Simulation summary

| Formula | Space group | Case | Functional | Remark | Result |
|---|---|---|---|---|---|
| rhombohedral ScBiSe3 (scandium bismuth selenide) | R3m, No. 160 | Ti dopant on a Sc site (Ti_Sc), Ti doping level: 25% | LDA | - | net spin moment of the cell 1 μB; largest spin moment on one atom 0.913 μB |
| Mg2CuAs2O8 | P-1 | - | r2SCAN | doubtful: two programs disagree under PBEsol | mean electron effective mass 6.92 electron masses |
| monoclinic SrAgVTe3 (strontium silver vanadium telluride) | P21/m, No. 11 | - | MACE-MPA-0 (machine-learned potential) | - | volume 28.3 Å³ per atom |
| Fe3Pt | R-3m | (0001) surface, 5.2 Å film | HSE06 | - | work function 4.30 eV |
| monoclinic InAl7N8 (indium aluminum nitride) | Pm, No. 6 | Si dopant on a N site (Si_N) (site 5 of 8), 1/16 substitution | HSE06 | - | substitution energy 8.81 eV |
| monoclinic Sr-In-Al compound Sr3In4Al2 | C2/m, No. 12 | - | MACE-MPA-0 (machine-learned potential) | - | formation energy -0.37 eV per atom |
| tetragonal Sr2Pd4CuSi3 (strontium palladium copper silicide) | P-4m2, No. 115 | - | r2SCAN | - | lattice constant a 4.309 Å; lattice constant c 9.952 Å |
| MnRu2Sb | Fm-3m | Co substituting for Mn, 1 in 8 | r2SCAN | - | density of states within about 0.4 eV of the Fermi level 0.569 states/eV per atom; spin polarisation near the Fermi level 70.07 %; net spin moment of the cell 30.9 μB; largest spin moment on one atom 3.831 μB |
| MgNi4P2 | P42/mnm | neutral Ni vacancy, 28-atom cell, from the pure elements | r2SCAN | - | formation energy 1.28 eV |
| tetragonal Co-Cu-Al compound Co5Cu2Al7 | P4/mmm, No. 123 | - | WC | - | density of states within about 0.4 eV of the Fermi level 0.419 states/eV per atom |
| MgHf2S4 | C2/m | (001) surface, 11.0 Å film | HSE12s | - | calculated band gap 0.00 eV |
| monoclinic Ge6TeSe5(010) surface | Cm, No. 8 | film 17.8 angstroms in thickness | PBEsol | - | surface energy 0.35 J/m² |